r²SCAN+rVV10 with HSE06 band edges run on MgAl2Se4 [R-3m], interstitial Al (remark: further charges may be stable) finished: (3+/2+) CTL above the VBM = 0.53 eV, (3+/2+) CTL below the CBM = 1.55 eV, (2+/+) CTL above the VBM = 0.68 eV, (2+/+) CTL below the CBM = 1.41 eV, (+/0) CTL above the VBM = 2.04 eV, (+/0) CTL below the CBM = 0.04 eV
r²SCAN with HSE06 band edges run on Ba5Si2N6 [P212121], interstitial H (remark: further charges may be stable) finished: (+/−) CTL above the VBM = 1.58 eV, (+/−) CTL below the CBM = 0.89 eV